Calculated properties

1. Cu2BeSiS4 (I-42m): DFT-r2SCAN frequency ω of the strongest infrared-active mode 445 cm⁻¹, integrated intensity of the strongest infrared absorption band 2155 km/mol, sum of infrared (IR) band intensities 3197 km/mol, frequency of the highest polar LO mode 605 cm⁻¹
2. ScTaO4 (scandium tantalate) (P2_1/c): DFT-r2SCAN frequency ω of the strongest infrared-active mode 286 cm⁻¹, integrated intensity of the strongest infrared absorption band 1678 km/mol, sum of infrared (IR) band intensities 9534 km/mol, frequency of the highest polar LO mode 785 cm⁻¹
3. Ge3As2P (C2/m): r²SCAN+rVV10 and r²SCAN frequency ω of the strongest infrared-active mode 342 cm⁻¹, integrated intensity of the strongest infrared absorption band 163 km/mol, sum of infrared (IR) band intensities 501 km/mol, frequency of the highest polar LO mode 374 cm⁻¹
4. GaAl7O12 (R-3): DFT-r2SCAN frequency ω of the strongest infrared-active mode 554 cm⁻¹, integrated intensity of the strongest infrared absorption band 3208 km/mol, sum of infrared (IR) band intensities 16205 km/mol, frequency of the highest polar LO mode 883 cm⁻¹
5. ZrGeTe4 (Cmc2_1): r²SCAN+rVV10 and r²SCAN frequency ω of the strongest infrared-active mode 177 cm⁻¹, integrated intensity of the strongest infrared absorption band 251 km/mol, sum of infrared (IR) band intensities 702 km/mol, frequency of the highest polar LO mode 240 cm⁻¹
6. NiSn(BO3)2 (R-3): r²SCAN+U and HSE06 frequency ω of the strongest infrared-active mode 1245 cm⁻¹, integrated intensity of the strongest infrared absorption band 5350 km/mol, sum of infrared (IR) band intensities 8045 km/mol, frequency of the highest polar LO mode 1406 cm⁻¹
7. AgTiTeO6 (C2/c): r²SCAN and HSE06 frequency ω of the strongest infrared-active mode 436 cm⁻¹, integrated intensity of the strongest infrared absorption band 2217 km/mol, sum of infrared (IR) band intensities 9077 km/mol, frequency of the highest polar LO mode 742 cm⁻¹
8. FeAlO3 (Pna2_1): r²SCAN+U and HSE06 frequency ω of the strongest infrared-active mode 554 cm⁻¹, integrated intensity of the strongest infrared absorption band 419 km/mol, sum of infrared (IR) band intensities 4512 km/mol, frequency of the highest polar LO mode 859 cm⁻¹
9. Sc2TiVO6 (R3): r²SCAN+U and HSE06 frequency ω of the strongest infrared-active mode 425 cm⁻¹, integrated intensity of the strongest infrared absorption band 3171 km/mol, sum of infrared (IR) band intensities 12289 km/mol, frequency of the highest polar LO mode 724 cm⁻¹
10. NaH6TeO6F (R3): r²SCAN+rVV10 and r²SCAN frequency ω of the strongest infrared-active mode 2656 cm⁻¹, integrated intensity of the strongest infrared absorption band 9244 km/mol, sum of infrared (IR) band intensities 20818 km/mol, frequency of the highest polar LO mode 3365 cm⁻¹
11. Bi2MgO4 (C2/m): DFT-r2SCAN frequency ω of the strongest infrared-active mode 211 cm⁻¹, integrated intensity of the strongest infrared absorption band 1586 km/mol, sum of infrared (IR) band intensities 5690 km/mol, frequency of the highest polar LO mode 616 cm⁻¹
12. alpha-yttrium fluorosulfide: DFT-r2SCAN frequency ω of the strongest infrared-active mode 226 cm⁻¹, integrated intensity of the strongest infrared absorption band 697 km/mol, sum of infrared (IR) band intensities 1436 km/mol, frequency of the highest polar LO mode 436 cm⁻¹